formula  space group  system  theory  result
CdHg2Zn3Se6  Cm  (010) surface, 6.3 Å film  PBE  ionization potential 5.65 eV
rhombohedral In₂SeS  R3m, No. 160  2D sheet, 2 layers  HSE06@PBE  theoretical smallest direct gap 1.852 eV